r2SCAN+rVV10 predicts that body-centered cubic Sn (spin polarization neglected) has a calculated density of 7.48 g/cm^3, a cohesive energy of 3.28 eV per atom and a DOS(E$_F$) of 0.543 per eV per atom. Experimentally, Sn (I41/amd) has a cohesive energy of 3.12 eV per atom (sublimation energy). Experimentally, Sn (β (white), I41/amd) has a density of 7.31 g/cm³ (293 K).
r2SCAN+rVV10 gives La2 Ni1 S5 Zn1 in Pnma, orthorhombic a calculated density of 4.79 g/cm^3, a decomposition energy (negative if stable) of 75 meV per atom and a cohesive energy of 5.05 eV per atom.
DFT-r2SCAN predicts that Ho2 In3 in P4/m, tetragonal has a calculated density of 8.80 g/cm^3, a decomposition energy (negative if stable) of 38 meV per atom and a DOS(E$_F$) of 0.54 per eV per atom.
DFT-r2SCAN predicts that Ba3 Cr1 O12 Rb1 Ru2 Ti1 in Cmme, orthorhombic has a calculated density of 6.56 g/cm^3, a decomposition energy (negative if stable) of 72 meV per atom and a cohesive energy of 5.45 eV per atom.
DFT-r2SCAN predicts that RbHg2O2 in C2/m has a calculated density of 6.06 g/cm^3, a decomposition energy (negative if stable) of 54 meV per atom and a cohesive energy of 2.16 eV per atom.
DFT-r2SCAN predicts that Au2 Mo1 O6 Pt1 in C2/c, monoclinic (spin polarization neglected) has a calculated density of 8.50 g/cm^3 and a cohesive energy of 4.47 eV per atom.
DFT-r2SCAN gives pyrochlore Y$_2$Hf$_2$O$_7$ in Fd$\bar{3}$m, cubic a calculated density of 7.51 g/cm^3, a decomposition energy (negative if stable) of 34 meV per atom and a cohesive energy of 7.55 eV per atom.
DFT-r2SCAN gives Dy1 Fe6 Ga6 in Immm, orthorhombic a calculated density of 8.26 g/cm^3, a decomposition energy (negative if stable) of -11 meV per atom and a DOS(E$_F$) of 0.40 per eV per atom.
DFT-r2SCAN gives Ca1 Cu1 Ni1 Te3 in P4/nmm, tetragonal a calculated density of 5.42 g/cm^3, a decomposition energy (negative if stable) of 172 meV per atom, a cohesive energy of 3.49 eV per atom and a DOS(E$_F$) of 0.53 per eV per atom.
r2SCAN+rVV10 predicts that orthorhombic MgGeN2 in Pna21 has a calculated density of 4.44 g/cm^3, a decomposition energy (negative if stable) of -258 meV per atom and a cohesive energy of 4.66 eV per atom. In experiments on MgGeN2 (Pna21), the density is 4.41 g/cm³ (X-ray density, X-ray powder diffraction).
r2SCAN+rVV10 gives O7 Ta2 Zr1 in C2/c, monoclinic a calculated density of 7.72 g/cm^3, a decomposition energy (negative if stable) of 23 meV per atom and a cohesive energy of 7.57 eV per atom.
r2SCAN+rVV10 predicts that B2 O5 Si1 in R32, rhombohedral has a calculated density of 1.87 g/cm^3, a decomposition energy (negative if stable) of 56 meV per atom and a cohesive energy of 6.66 eV per atom.
r2SCAN+rVV10 gives As4 Ge1 Sn2 in P$\bar{4}$2c, tetragonal a calculated density of 5.56 g/cm^3, a decomposition energy (negative if stable) of 35 meV per atom and a cohesive energy of 3.36 eV per atom.
r2SCAN+rVV10 gives La4 Ni1 Sb5 in P$\bar{4}$m2, tetragonal a calculated density of 6.62 g/cm^3, a decomposition energy (negative if stable) of 35 meV per atom, a cohesive energy of 4.82 eV per atom and a DOS(E$_F$) of 0.29 per eV per atom.
DFT-r2SCAN predicts that CaIn2TiO6 in R3 has a calculated density of 5.71 g/cm^3, a decomposition energy (negative if stable) of 49 meV per atom and a cohesive energy of 5.46 eV per atom.
DFT-r2SCAN predicts that Al1 Mo1 Re1 Si3 in P4$_2$/mnm, tetragonal has a calculated density of 8.11 g/cm^3, a decomposition energy (negative if stable) of 48 meV per atom, a cohesive energy of 5.58 eV per atom and a DOS(E$_F$) of 0.10 per eV per atom.
DFT-r2SCAN predicts that C2 Mn1 Sc1 in P6$_3$/mmc, hexagonal has a calculated density of 4.84 g/cm^3, a decomposition energy (negative if stable) of 6 meV per atom, a cohesive energy of 6.00 eV per atom and a DOS(E$_F$) of 0.28 per eV per atom.
r2SCAN+U gives Co1 O14 S2 Te2 Y2 in P$\bar{1}$, triclinic a calculated density of 4.52 g/cm^3 and a decomposition energy (negative if stable) of -27 meV per atom.
DFT-r2SCAN predicts that Al1 N1 Ti1 in P3m1, trigonal has a calculated density of 3.98 g/cm^3, a decomposition energy (negative if stable) of 163 meV per atom, a cohesive energy of 5.60 eV per atom and a DOS(E$_F$) of 0.41 per eV per atom.
DFT-r2SCAN predicts that Cu6 Sn1 in P6$_3$/m, hexagonal has a calculated density of 9.20 g/cm^3, a decomposition energy (negative if stable) of 46 meV per atom, a cohesive energy of 3.76 eV per atom and a DOS(E$_F$) of 0.28 per eV per atom.
DFT-r2SCAN predicts that ScInO3 in R-3 has a calculated density of 5.65 g/cm^3, a decomposition energy (negative if stable) of 37 meV per atom and a cohesive energy of 5.81 eV per atom.
DFT-r2SCAN predicts that Bi1 Fe3 in P6$_3$/mmc, hexagonal has a calculated density of 9.83 g/cm^3, a decomposition energy (negative if stable) of 267 meV per atom, a cohesive energy of 3.80 eV per atom and a DOS(E$_F$) of 0.38 per eV per atom.
r2SCAN+rVV10 predicts that Bi3 Cu1 Sn2 in P3m1, trigonal has a calculated density of 8.68 g/cm^3, a decomposition energy (negative if stable) of 54 meV per atom, a cohesive energy of 3.07 eV per atom and a DOS(E$_F$) of 0.24 per eV per atom.
r2SCAN+rVV10 predicts that Au1 In1 Mo1 S4 in P2, monoclinic has a calculated density of 5.57 g/cm^3, a decomposition energy (negative if stable) of 61 meV per atom and a cohesive energy of 4.19 eV per atom.
DFT-r2SCAN predicts that As3 Ba1 Cu2 Ta1 in P222$_1$, orthorhombic has a calculated density of 7.09 g/cm^3, a cohesive energy of 4.37 eV per atom and a DOS(E$_F$) of 0.042 per eV per atom.
DFT-r2SCAN predicts that Cu1 O4 Rb2 V1 in C2/c, monoclinic has a calculated density of 3.58 g/cm^3, a decomposition energy (negative if stable) of 37 meV per atom and a cohesive energy of 4.74 eV per atom.
DFT-r2SCAN gives Ca1 Ir3 in P$\bar{3}$m1, trigonal a calculated density of 14.86 g/cm^3, a decomposition energy (negative if stable) of 63 meV per atom, a cohesive energy of 6.21 eV per atom and a DOS(E$_F$) of 0.82 per eV per atom.
r2SCAN+rVV10 predicts that Al1 Bi1 V3 in P2$_1$/m, monoclinic has a calculated density of 6.93 g/cm^3, a decomposition energy (negative if stable) of 89 meV per atom, a cohesive energy of 4.34 eV per atom and a DOS(E$_F$) of 0.20 per eV per atom.
DFT-r2SCAN predicts that Cs1 Fe2 Li1 Se4 in Pma2, orthorhombic has a calculated density of 3.88 g/cm^3 and a cohesive energy of 3.53 eV per atom.
r2SCAN+rVV10 gives B1 F3 H3 N1 in R3m, rhombohedral a calculated density of 2.07 g/cm^3, a decomposition energy (negative if stable) of 21 meV per atom and a cohesive energy of 4.43 eV per atom. Measurements on B1 F3 H3 N1 (orthorhombic, Pbca) find a density of 1.864 g/cm³.
DFT-r2SCAN predicts that Au1 Cs1 in P$\bar{4}$3n, cubic has a calculated density of 6.78 g/cm^3, a decomposition energy (negative if stable) of 23 meV per atom and a cohesive energy of 2.39 eV per atom. In experiments on Au1 Cs1 (CsCl type, Pm-3m), the density is 7.065 g/cm³.
DFT-r2SCAN gives Ca1 Ge2 Mg1 in Pnma, orthorhombic a calculated density of 3.90 g/cm^3, a decomposition energy (negative if stable) of 43 meV per atom, a cohesive energy of 3.38 eV per atom and a DOS(E$_F$) of 0.15 per eV per atom.